Simulation summary

Ba2Sr2Zn3F14 in P3 was studied in MS-B86bl (remark: doubtful: it includes the strain energy of another functional's geometry), where its mixing energy relative to Sr₄Zn₃F₁₄ and Ba₄Zn₃F₁₄ in the P-62m structure equals 2.733 meV/atom.